* In<sub>2</sub>Te in C2/m: GGA-PBEsol N(E) within ~0.2 eV of E<sub>F</sub> 0.410 states/eV per atom
* PbSn<sub>2</sub>Si in I-42d, +1% [110] uniaxial strain: GGA-PBEsol (remark: without LO-TO splitting) ω<sub>max</sub>(Γ) 316 cm^-1
* B<sub>3</sub>As<sub>2</sub>Sb in I-4m2, under +2.25% shear between [001] and [110]: GGA-PBEsol (remark: without LO-TO splitting) ω<sub>max</sub>(Γ) 689 cm^-1
* Cu3Au-type Pt<sub>3</sub>Zr: r²SCAN formation enthalpy -1.11 eV/atom [observed: Pt3Zr (P63/mmc): formation enthalpy = -552 kJ/mol (298 K)]
* Ti2ZnN in P63/mmc: AM05 cell volume per atom 12.8 Å³ per atom
* InBi<sub>3</sub>Se<sub>3</sub>Te<sub>3</sub> in R3m: r2SCAN+rVV10 m<sub>h</sub>* (harmonic average over directions) 0.739 m0
* CdGePBi in I2<sub>1</sub>2<sub>1</sub>2<sub>1</sub>: r2SCAN+rVV10 cell volume per atom 27.5 Å³ per atom
* ScBiO2I2 in P4mm: SevenNet-l3i5+D3(BJ) (machine-learned potential) formation enthalpy -1.92 eV/atom
* Ba<sub>3</sub>SeO<sub>6</sub> in R-3: GGA-PBEsol cell volume per atom 15.5 Å³ per atom
* Sn<sub>4</sub>HfS<sub>6</sub>Se<sub>4</sub> in P3m1: r2SCAN+D3(BJ) minimum optical phonon frequency ω<sub>min</sub> at the Γ point (imaginary modes negative) 12.93 cm^-1
* ZnMg<sub>2</sub>O<sub>3</sub> in C2/m: GGA-PBEsol formation enthalpy -2.30 eV/atom
* AuAgIn2O4 in P-6m2, at 4 GPa: DFT-LDA cell volume per atom 13.8 Å³ per atom